Compound & Space group & Theory & ΔE$_f$ [eV/atom] \\
\hline
Mo$_5$Al$_2$C$_2$N & R-3m, #166 & PET-OMat-S (machine-learned potential) & -0.16 \\